Calculated properties

According to r2SCAN on HSE06 geometries, substitutional Se on the O site in monoclinic ZrO2 (charge +3, spin 1/2, on the O site with 3 Zr at a mean 2.09 Å, about C1 symmetry, nucleus: Zr with 7 O at 2.03 to 2.30 Å and 1 Se at 3.54 Å, 3.54 Å from the atom with the most spin) (remark: this charge is never the stable one; the isotropic part is numerically unsure by about 3 MHz; the isotropic part lacks core polarization; in a test radical the isotropic part was over 25% off the all-electron value) has an isotropic ⁹¹Zr hyperfine coupling a of -4.72 MHz.